Computed values

Within r²SCAN, Mn<sub>2</sub>KH<sub>5</sub> [I222, #23] is found to have a largest altermagnetic splitting of 0.32 eV, a mean altermagnetic splitting of 0.099 eV and a lead of the best altermagnetic order over the best other of 4.3 meV per magnetic atom.
β-MnO2 [P42/mnm] was studied in r2SCAN+U+rVV10, where its largest altermagnetic splitting equals 0.62 eV, its mean altermagnetic splitting equals 0.089 eV and its lead of the best altermagnetic order over the best other equals 0.3 meV per magnetic atom.
Fe<sub>2</sub>CuO<sub>2</sub>F<sub>4</sub> [P4<sub>2</sub>/mnm, #136] was studied in r²SCAN, where its largest altermagnetic splitting equals 0.45 eV, its mean altermagnetic splitting equals 0.058 eV and its lead of the best altermagnetic order over the best other equals 19.7 meV per magnetic atom.
Within r²SCAN, FeIBr<sub>2</sub> [C2/c, #15] is found to have a largest altermagnetic splitting of 0.62 eV, a mean altermagnetic splitting of 0.084 eV and a lead of the best altermagnetic order over the best other of 26.2 meV per magnetic atom.
Within r2SCAN+U, NiTeO4 [Pnc2] is found to have a largest altermagnetic splitting of 0.22 eV, a mean altermagnetic splitting of 0.034 eV and a lead of the best altermagnetic order over the best other of 1.5 meV per magnetic atom.
t-FeLiO<sub>2</sub> [Pna2<sub>1</sub>, #33] was studied in r2SCAN+U, where its largest altermagnetic splitting equals 0.18 eV, its mean altermagnetic splitting equals 0.019 eV and its lead of the best altermagnetic order over the best other equals 50.5 meV per magnetic atom.
Within r²SCAN, PdNiF<sub>4</sub> [P-42<sub>1</sub>m, #113] is found to have a largest altermagnetic splitting of 0.31 eV, a mean altermagnetic splitting of 0.044 eV and a lead of the best altermagnetic order over the best other of 1.7 meV per magnetic atom.
RuNbO4 [Pc] was studied in r²SCAN, where its largest altermagnetic splitting equals 0.45 eV, its mean altermagnetic splitting equals 0.098 eV and its lead of the best altermagnetic order over the best other equals 0.0 meV per magnetic atom.
Within r²SCAN, KMoF4 [C2/c] is found to have a largest altermagnetic splitting of 0.03 eV, a mean altermagnetic splitting of 0.006 eV and a lead of the best altermagnetic order over the best other of 0.0 meV per magnetic atom.
Within r2SCAN+U, V<sub>2</sub>AlO<sub>4</sub> [I4<sub>1</sub>/amd, #141] is found to have a largest altermagnetic splitting of 0.31 eV and a mean altermagnetic splitting of 0.064 eV.
RhCa<sub>3</sub>O<sub>6</sub> [R-3c, #167] was studied in r²SCAN, where its largest altermagnetic splitting equals 0.11 eV and its lead of the best altermagnetic order over the best other equals 13.0 meV per magnetic atom.
Within r2SCAN+rVV10, ScFeLiSe<sub>3</sub> [P6<sub>3</sub>22, #182] is found to have a largest altermagnetic splitting of 0.51 eV, a mean altermagnetic splitting of 0.085 eV and a lead of the best altermagnetic order over the best other of 20.5 meV per magnetic atom.